* otherwise H-saturated 4H-SiC(0001), reaction SiHCl3(g) → SiCl3* + H* (dissociative adsorption) at two neighbouring top atoms (bare Si and bare Si), surface supercell of 0.98 nm²: r²SCAN+rVV10 (remark: its electronic state is in doubt) d(Si–Si) at the TS (bond formed) 3.58 Å, d(H–Si) at the TS (bond formed) 2.01 Å, transition-state interatomic distance of the Si–H bond broken in the reaction 1.56 Å, lower bound on the imaginary frequency of the transition state 383 cm^-1
* low-density amorphous structure of InGaZnO<sub>4</sub> at 5.53 grams per cubic centimetre, O atom (bonded to 1 Ga and 2 Zn at 1.83 to 2.00 Å), defect-free, melt-quenched sample 7: r2SCAN (remark: such values missed their lab check; a learned potential made the glass) ¹⁷O quadrupolar coupling constant C_Q -3.67 MHz, η<sub>Q</sub> 0.66
* amorphous In-Zn-O with In:Zn = 1:3, 54 Zn atoms, defect-free, melt-quenched sample 4: LAK on r²SCAN geometries (remark: such values missed their lab check; a learned potential made the glass) all-site mean magnitude of C_Q (eQV_zz/h) for ⁶⁷Zn 21.1 MHz, mean absolute ⁶⁷Zn C_Q of the 45 ZnO4 sites 21.1 MHz, mean absolute ⁶⁷Zn C_Q of the 8 ZnO5 sites 17.7 MHz
* gas-phase dipolar dissociation e⁻ + Sc(SH) → Sc⁺ + SH⁻ + e⁻: r²SCAN-D4//ωB97X-D3(BJ) (remark: not checked against measurements; a ground state's spin is unsure; an electronic state is unsure) thermodynamic threshold energy at 0 K 7.52 eV
* gas-phase dissociative electron attachment e⁻ + AlMe(OiPr) → Al(OiPr) + CH3⁻: r²SCAN-D4//ωB97X-D3(BJ) (remark: not checked against measurements) thermodynamic threshold energy at 0 K 1.61 eV
* SiC* → C* + Si* on Al/Ir-terminated IrAl(110): RPBE//rev-vdW-DF2 (remark: not checked against measurements) reaction energy with each species adsorbed separately -0.13 eV
* β-Si<sub>3</sub>N<sub>4</sub>(0001) surface with 6.0 NH<sub>2</sub>/nm² and 6.0 NH/nm², reaction N-H* + MoF6 → N-MoF5* + HF (first ligand exchange), surface supercell of 1.50 nm²: transition-state theory on HSE06-D3(BJ)//r²SCAN+rVV10 (remark: r2SCAN+rVV10 missed its lab check on barriers; a lower path may exist) common logarithm of the rate constant in s⁻¹ for the adsorbed reactant to cross the barrier at 400 °C 5.1
* amorphous oxide with a metal composition of In:Ga:Zn = 2:2:1, O atom (bonded to 2 In and 1 Ga; 2.71 Å from the defect) at interstitial H (charge -1; as H on metal; nearest metals In at 1.8 Å, In at 2.0 Å, Ga at 2.8 Å, In at 3.1 Å and Zn at 3.2 Å): LAK on r²SCAN geometries (remark: such values missed their lab check; a learned potential made the glass; usually not the lowest form at this charge; the sign means little, as η is near 1) ¹⁷O quadrupolar coupling constant C_Q -3.53 MHz
* a-HfO<sub>2</sub> slab with 6.7 surface OH per nm², reaction O-H* + APTES → O-Si(OEt)2(C3H8N)* + EtOH (APTES = (3-aminopropyl)triethoxysilane), 1.19 nm² supercell, gas pressure 10 Pa: transition-state theory on optB88-vdW//r²SCAN+rVV10 (remark: r2SCAN+rVV10 missed its lab check on sticking probabilities; one patch of a glass that a learned potential made; with estimated vibrations) log10 of the site-normalised net rate (s⁻¹) at 150 °C, parallel reactions not considered 0.7, log10 of the site-normalised net rate (s⁻¹) at 250 °C, parallel reactions not considered 2.8, log10 of the site-normalised net rate (s⁻¹) at 350 °C, parallel reactions not considered 3.4, log10 of the site-normalised net rate (s⁻¹) at 450 °C, parallel reactions not considered 2.4
* diamond cubic Si [Fd-3m], Sc<sub>i</sub> center, total magnetic moment 0 μB for q = +3 and 1 μB for q = +2: DD-r²SCAN mass-weighted displacement ΔQ between charge states +3 and +2 0.73 amu^½ Å, max. atomic displacement, +3/+2 0.04 Å
* gas-phase reaction MoO2Cl2(OH2) → MoO2Cl2 + H2O: a collision-limit estimate on ωB97M-V//PBE0-D3(BJ) (remark: not checked against measurements; at the collision or kT/h limit) common logarithm of an upper bound on the high-pressure-limit rate constant in s⁻¹ at 200 °C 13.0
* perovskite cell of 8 CaTiO<sub>3</sub> units with co-substitution of 4 Ca by La and 4 Ti by Ga, one SQS supercell relaxed to zero stress, P1 symmetry, a<sub>pc</sub> ≤ b<sub>pc</sub> ≤ c<sub>pc</sub>, monodomain, fixed-strain response at T = 0 K: r²SCAN+rVV10 with PBEsol's Born charges and ε∞ (remark: this method missed its lab check; the perovskite cell's tilts and polarity may come from its cation order; the cell is polar, so this may be a frozen ferroelectric's response; r2SCAN+rVV10 overestimates undoped CaTiO3's permittivity) lowest eigenvalue of ε(0) 40.9, intermediate principal component of the diagonalized static dielectric tensor 63.5, max. principal static k-value 88.2
* reaction Si3H8* → SiH3SiHSiH3* + H* on Ru/Si-terminated CsCl-type RuSi(110) precovered with 1.2 dmbd per nm², 1.7 nm² cell, dmbd: 2,3-dimethylbutadiene: harmonic transition-state theory on r²SCAN+rVV10//rev-vdW-DF2 (remark: the same calculation in rev-vdW-DF2 missed its lab check on clean surfaces' barriers; an adsorbate has partly split; it may split as it lands; the surface itself rearranges) log10 of the rate constant of the forward reaction in s⁻¹ at 200 °C 4.4, log10 of the rate constant of the forward reaction in s⁻¹ at 300 °C 5.8, log10 of the rate constant of the forward reaction in s⁻¹ at 400 °C 6.8
* reaction HI* → H* + I* on Al/Ni-terminated NiAl(110) precovered with 10.7 O per nm², A = 0.94 nm²: r²SCAN+rVV10//rev-vdW-DF2 (remark: not checked against measurements; the surface itself rearranges; an adsorbed state may be short-lived) reaction energy with each species adsorbed separately -1.74 eV
* a-SiO<sub>2</sub> (4.1 F/nm²), Hf atom (in C4H12HfO4; bonded to 4 O, and to O of the surface) of reacted Hf(OMe)4 (split into C3H9HfO3 (on O) and CH3O (on Si)), 0.69 nm⁻² coverage: HSE06 ΔSCF on r²SCAN+rVV10 geometries (remark: its lab check passed, but had no case like this; one small patch, and a learned potential made the glass; the surface is metastable, as it has a lower form; its calibration, in a metal, may not carry over; other products may be lower; less sure for a transition metal in a compound) Hf 4f7/2 core-level binding energy (CLBE, from the surface's pre-adsorption vacuum level, aligned to one measured peak) 22.02 eV
* polar o-ZrO<sub>2</sub> with 6.25% of the cations replaced by Al, placed by filling adjacent cation planes normal to its b axis in turn, and 1.56% of the O sites vacant for compensation, supercell of Zr<sub>30</sub>Al<sub>2</sub>O<sub>63</sub>, σ<sub>ij</sub> = 0 for all components: r²SCAN+rVV10 mean static dielectric constant at fixed strain 26.9, static k value along the long a-axis at fixed strain 20.1, b-axis static k value at fixed strain 27.8, clamped static relative permittivity along the polar axis c 32.9